Calculated properties

rhombohedral Na$_{2}$HCl (R-3m, no. 166), -2.4% isotropic strain within the (0001) plane | PBEsol+D3(BJ) | strain energy 3.631 meV/atom | mean biaxial stress (tension positive) -1.440 GPa
tetragonal Si$_{2}$GeSn (P-4m2, no. 115), -1.5% isotropic strain within the (001) plane | DFT-LDA | strain energy 4.336 meV/atom | mean biaxial stress (tension positive) -1.959 GPa
orthorhombic HfGe$_{2}$TiO$_{8}$ (Pmm2, no. 25), +3% [010] uniaxial strain, lateral dimensions fixed | PET-OMat-S+D3(BJ) (machine-learned potential) | strain energy 6.475 meV/atom | axial stress under uniaxial loading (tensile positive) 5.987 GPa
rhombohedral Co$_{4}$GeSi$_{3}$ (R3, no. 146), +1.5% isotropic strain within the (0001) plane | SevenNet-0 (machine-learned potential) | strain energy 4.786 meV/atom | mean biaxial stress (tension positive) 4.478 GPa
Bi$_{3}$SbS$_{3}$Te$_{3}$, 2D form, isotropic in-plane strain of +2% | MACE-MPA-0 (machine-learned potential) | strain energy 5.057 meV/atom | mean normal membrane stress (tension positive) 1.237 N/m
wurtzite AlAs (P63mc), +1% biaxial strain in the (0001) plane | GFN1-xTB (tight binding) | strain energy 1.853 meV/atom | mean biaxial stress (tension positive) 1.338 GPa
trigonal CdAs$_{2}$O$_{6}$ (P-31m, no. 162), +0.75% isotropic strain within the (0001) plane | DFT-LDA | strain energy 1.480 meV/atom | mean biaxial stress (tension positive) 2.896 GPa
ReO3-type WO$_{3}$, +0.75% isotropic strain within the (001) plane | BLYP | strain energy 3.028 meV/atom | mean biaxial stress (tension positive) 4.385 GPa
tetragonal FePtNi$_{6}$ (P4/mmm, no. 123), +3% [100] uniaxial strain, lateral dimensions fixed | MACE-MPA-0 (machine-learned potential) | strain energy 9.049 meV/atom | axial stress under uniaxial loading (tensile positive) 8.094 GPa
graphite (C) (P6$_{3}$/mmc, no. 194), -0.5% isotropic strain within the (0001) plane | r2SCAN+rVV10 | strain energy 1.888 meV/atom | mean biaxial stress (tension positive) -6.622 GPa
monoclinic SnSi$_{5}$ (C2/m, no. 12), +3% isotropic strain within the (100) plane | PET-MAD-S 1.6 (machine-learned potential) | strain energy 19.19 meV/atom | mean biaxial stress (tension positive) 4.507 GPa
1T-HfSe$_{2}$, +1.5% isotropic strain within the (0001) plane | r2SCAN+rVV10 | strain energy 4.951 meV/atom | mean biaxial stress (tension positive) 2.112 GPa
tetragonal Na$_{4}$LiF$_{5}$ (I4/mmm, no. 139), +2% isotropic strain within the (001) plane | PET-MAD-S 1.6 (machine-learned potential) | strain energy 3.514 meV/atom | mean biaxial stress (tension positive) 2.315 GPa
orthorhombic Cs$_{2}$Pb$_{2}$Cl$_{5}$Br (Cmmm, no. 65), [010], [100] shear strain component = +3% | GGA-PBEsol | strain energy 0.312 meV/atom | shear stress 0.095 GPa
YAg4In (F-43m), -1.5% biaxial strain in the (001) plane, other dimensions held | PET-MAD-S 1.6 (machine-learned potential) | strain energy 5.418 meV/atom | mean biaxial stress (tension positive) -2.974 GPa
Fe3Co (Cmmm), -1.5% uniaxial strain along [010] | MEAM (force field) | strain energy 1.726 meV/atom | axial stress under uniaxial loading (tensile positive) -3.134 GPa
ordered Ba<sub>0.5</sub>Sr<sub>0.5</sub>HfO<sub>3</sub> (#123), -1% equibiaxial strain in (001) | PET-OMAD-S (machine-learned potential) | strain energy 3.446 meV/atom | mean biaxial stress (tension positive) -4.025 GPa
rhombohedral InGaO$_{3}$ (R-3, no. 148), +1% [1-100] uniaxial strain, lateral dimensions fixed | PET-OMat-S (machine-learned potential) | strain energy 1.052 meV/atom | axial stress under uniaxial loading (tensile positive) 2.875 GPa
orthorhombic SnSi$_{11}$ (C222, no. 21), -0.8% isotropic strain within the (001) plane | r2SCAN meta-GGA (remark: doubtful) | strain energy 1.492 meV/atom
tetragonal Pb$_{2}$RuNbO$_{6}$ (P4/mmm, no. 123), +1% isotropic strain within the (001) plane | MACE-MPA-0 (machine-learned potential) | strain energy 2.131 meV/atom | mean biaxial stress (tension positive) 2.485 GPa
Ba3ZrTi2O9 (P4mm), +1% uniaxial strain along [100] | GGA-PBEsol | strain energy 0.877 meV/atom | axial stress under uniaxial loading (tensile positive) 2.284 GPa
monoclinic Ge$_{5}$Si$_{9}$ (Cm, no. 8), [001], [010] shear strain component = +3.6% | GFN1-xTB (tight binding) | strain energy 4.472 meV/atom | shear stress 1.735 GPa
marcasite-type OsP$_{2}$, uniaxial [100] strain of -1% | DFT-LDA | strain energy 1.653 meV/atom | axial stress under uniaxial loading (tensile positive) -3.592 GPa
pyrochlore In$_{2}$Ge$_{2}$O$_{7}$, (110)-plane biaxial strain: +1%, cell clamped out of plane | MACE-MPA-0 (machine-learned potential) | strain energy 2.808 meV/atom | mean biaxial stress (tension positive) 4.022 GPa
sphalerite (ZnS), -1.2% isotropic strain within the (001) plane | PET-OMat-S+D3(BJ) (machine-learned potential) | strain energy 1.632 meV/atom | mean biaxial stress (tension positive) -1.124 GPa
monoclinic HfPtS$_{4}$ (P2/m, no. 10), +1.6% isotropic strain within the (100) plane | PBE+D3(BJ) | strain energy 4.421 meV/atom | mean biaxial stress (tension positive) 2.274 GPa
ScAlO3 (R32), +1.2% uniaxial strain along [0001] | PET-OMat-S (machine-learned potential) | strain energy 1.199 meV/atom | axial stress under uniaxial loading (tensile positive) 3.058 GPa
Cd4SSe3 (Cm), +3% uniaxial strain along [010] | MACE-MPA-0 (machine-learned potential) | strain energy 2.920 meV/atom | axial stress under uniaxial loading (tensile positive) 1.069 GPa
hexagonal MoCrC$_{2}$ (P6$_{3}$/mmc, no. 194), -3% isotropic strain within the (0001) plane | PET-OMat-S (machine-learned potential) | strain energy 34.43 meV/atom | mean biaxial stress (tension positive) -20.49 GPa
orthorhombic HfTa$_{2}$NbC$_{4}$ (Cmmm, no. 65), uniaxial [100] strain of +3% | PET-OMat-S (machine-learned potential) | strain energy 13.00 meV/atom | axial stress under uniaxial loading (tensile positive) 11.96 GPa
hexagonal Ti$_{6}$AlSiC$_{4}$ (P-6m2, no. 187), +2% isotropic strain within the (0001) plane | r2SCAN meta-GGA | strain energy 11.83 meV/atom | mean biaxial stress (tension positive) 7.709 GPa
tetragonal CaPd$_{2}$Ge$_{2}$ (I4/mmm, no. 139), +1.5% isotropic strain within the (001) plane | PET-OMAD-S (machine-learned potential) | strain energy 2.568 meV/atom | mean biaxial stress (tension positive) 1.400 GPa